Computed values

α-cristobalite SiO₂ (101) with silanol number α_OH = 4.9 nm⁻² (single silanols), Sn atom (in C8H21N2Sn; bonded to 2 N and C, and to O of the surface) of the adsorbed product of the step O-H* + Sn(tBu)(NMe2)3 → O-Sn(tBu)(NMe2)2* + HNMe2, coverage = 0.61/nm2
functional: r2SCAN ΔSCF on r2SCAN+rVV10 geometries
remark: its lab check passed, but had no case like this; its calibration, in a metal, may not carry over; the product may have lower forms
binding energy E_b of the tin 3d5/2 level with respect to the vacuum level of the surface without adsorbates (calibrated to one measured line): 492.47 eV